Simulation summary

Formula  Space group  Functional  Result
EuIn2P2  P63/mmc  r²SCAN+rVV10  CIE 1976 lightness 66; color coordinate a* -1; CIELAB b* (+ yellow, − blue) -10; C* (CIELAB color) 10
LaPt3P  P4mm  r²SCAN  interband imaginary permittivity ε″ at 0.5 eV 49; interband imaginary permittivity ε″ at 0.75 eV 57; interband imaginary permittivity ε″ at 1 eV 42; interband imaginary permittivity ε″ at 1.25 eV 34; interband imaginary permittivity ε″ at 1.5 eV 27; interband imaginary permittivity ε″ at 2 eV 15
PmScNpO6  P-31c  r²SCAN  conduction-band density-of-states effective mass 17 m_e; effective density of states in the conduction band at 300 K 1.8e+21 cm^-3; energy separation to the next conduction band of the same spin 0.00 eV; exchange splitting between the conduction band minima of the two spin channels 0.08 eV; hole DOS effective mass 34 m_e; effective density of states at the valence band edge at 300 K 5e+21 cm^-3
Sc4Mg5Ag2  P2/m  r²SCAN  volume 22.4 Å³/atom
Y3Pd2Ga7  Cmmm  r²SCAN  energy width ΔE of the hyperbolic window 0.00 eV; interband ε2 averaged over 800–2500 nm 42
MgI2·2H2O  C2/m  r²SCAN+rVV10 shifted to the HSE06 gap  refractive index at 589 nm for light polarized along b 1.81; index of refraction at 589 nm for light polarized 38° from the c-axis 1.82; RI at 589 nm (vibration direction 48° from a) 1.91
Mn2Ni5Al  Fmmm  r²SCAN  formation energy -0.31 eV/atom
neptunium tetrabromide  C2/m  r²SCAN+rVV10  effective mass of holes at 17° to the a-axis 3.1 m_e; hole effective mass at 17 degrees from the direction perpendicular to the ab plane 4.0 m_e; mh* along b 5.8 m_e
Sr2Ca2Bi2O  I4/mmm  r²SCAN+rVV10  volume 28.3 Å³/atom
BaNp6F25  R-3m  r²SCAN+U  dNN(Np–F) 2.26 Å; dNN(Ba–F) 3.00 Å
C18H14O  P-1  r²SCAN+rVV10 shifted to the HSE06 gap  long-wavelength index of refraction 1.94; optical dielectric constant 3.77; RI at 589 nm 2.10; optical anisotropy Δn in the long-wavelength limit 0.511; birefringence at a wavelength of 589 nm 0.656; photon energy hν at the 1 per micron onset of direct absorption 2.61 eV
BaZn2Ga3  P6/mmm  r²SCAN  dNN(Zn–Ga) 2.68 Å; dNN(Ba–Zn) 3.38 Å